DFT results

HSE06 run on regular Ge-Ge bond with added H near the interface of GeO2 on Ge(001), at a depth of 1.1 Å in the Ge from interface 1 (remark: one site in one model; the passivant doesn't stay bonded at the defect; not checked against measurements) finished: binding energy (positive if bound) relative to interstitial H 6.3 Å into the Ge (Fermi level at the VBM of Ge) = 1.44 eV